Computed values

According to r²SCAN, Mg3HfIn4 (I4/mmm) has a distance between the nearest hafnium and indium atoms of 3.11 angstrom and a distance between the nearest magnesium and indium atoms of 3.11 angstrom. At the r2SCAN shifted to the HSE06 gap level, La$_3$PuO$_7$ (Cmcm) shows a long-wavelength limit of the optical refractive index n$_∞$ of 2.03, an electronic part of the relative permittivity (ε$_{el}$) of 4.13, a real refractive index (589 nm) of 2.08, a birefringence in the long-wavelength limit of 0.052, a Δn(589 nm) of 0.049 and an Abbe no. of 28.